Simulation summary

Q: What does r2SCAN+D4 give for the (100) surface of Au3F8 (P21/c)?
A: The surface energy is 0.19 J/m^2.

Task: estimate the HSE06 result for rhombohedral TlY3O6 (#148).
Answer: computed minimum direct energy gap 3.87 eV, volumetric mass density 6.34 g cm⁻³ and formation energy ΔE_cp relative to the most competing phases 27 meV atom⁻¹

Task: estimate the r2SCAN+rVV10 result for tetragonal NbF4 (niobium tetrafluoride) (#139).
Answer: maximum local moment m_max 0.41 μ_B, volume magnetization μ_0M 0.00 T and lowest energy among non-FM spin configurations, referenced to FM -95 meV per magnetic atom

Q: What does HSE06 give for orthorhombic MgInCrO4 (#74)?
A: The computed minimum direct energy gap is 4.17 eV and the computed fundamental gap including spin–orbit effects is 4.17 eV.

Task: estimate the an optimally tuned hybrid with spin-orbit coupling result for hexagonal Bi2Si3O9 (#176).
Answer: computed band gap 5.91 eV

Task: estimate the r2SCAN result for Y3RuO7 (C2221).
Answer: formation energy from the elements -3.05 eV/atom

Q: What does r2SCAN give for orthorhombic YRhGe (#62)?
A: The elastic shear modulus is 61 GPa and the tensile modulus is 157 GPa.

Q: What does r2SCAN give for Zr2ZnSb3 (P-4m2)?
A: The total magnetic moment per atom is 0.00 μB/atom.

Q: What does r2SCAN give for monoclinic InB3O6 (#5)?
A: The computed band gap is 4.12 eV.

Task: estimate the HSE06 result for majindeite (Mg2Mo3O8).
Answer: computed minimum direct energy gap 2.98 eV and computed fundamental gap including spin–orbit effects 2.98 eV

Q: What does HSEsol give for tetragonal Pb7CdAl16Te32 (#97)?
A: The volumetric mass density is 5.85 g cm⁻³ and the formation energy ΔE_cp relative to the most competing phases is 29 meV atom⁻¹.

Q: What does r2SCAN give for the (111) surface of Ca3Mg7Pt4 (C2/m)?
A: The surface energy is 0.92 J/m^2.

Q: What does revTPSS give for orthorhombic Pd3Te2 (#63)?
A: The total magnetic moment per atom is 0.00 μB/atom.

Q: What does r2SCAN give for the monoclinic Ag2Al2TeS3(11-1) surface (#5)?
A: The surface energy is 0.45 J/m^2.

Task: estimate the HSE06 result for orthorhombic K2Zn4Mn2Si4O15 (#44).
Answer: total magnetic moment per atom 0.00 μB/atom

Task: estimate the the study of doping limits (r2SCAN, against HSE06's band edges) result for trigonal GaAlN2 (#156).
Answer: CBM energy minus n-type Fermi-level pinning energy -0.47 eV and p-type pinning level E_pin − E_VBM 0.30 eV

Q: What does r2SCAN give for monoclinic AgBiW2O8 (silver bismuth tungstate) (#12)?
A: The computed band gap is 2.92 eV.

Task: estimate the LDA result for hexagonal V4GaC3 (#194).
Answer: volumetric mass density 6.49 g cm⁻³, formation energy ΔE_cp relative to the most competing phases -6 meV atom⁻¹ and DOS at the Fermi level 0.31 per eV per atom

Q: What does HSE06 give for tetragonal AgZn2InS4 (#121)?
A: The computed band gap is 2.21 eV.
Measurements on Ag0.5In0.5ZnS2 (alloy) find an optical gap of 1.95 eV (solid solution of ZnS and AgInS2).

Task: estimate the r2SCAN result for the orthorhombic Ir3Si2(210) surface (#62) (remark: perhaps lowered by a distortion).
Answer: surface energy 1.78 J/m^2

Q: What does r2SCAN give for cubic BaIn (#221)?
A: The formation energy from the elements is -0.53 eV/atom.

Task: estimate the HSE06 result for tetragonal Li2CdSiTe4 (#121).
Answer: computed minimum direct energy gap 2.12 eV and computed fundamental gap including spin–orbit effects 1.82 eV

Task: estimate the r2SCAN result for the (10-10) facet of hexagonal LuScO3 (lutetium scandate) (#185).
Answer: surface energy 1.37 J/m^2

Task: estimate the r2SCAN+rVV10 result for monoclinic Ga2Te5 (digallium pentatelluride) (#12).
Answer: total magnetic moment per atom 0.00 μB/atom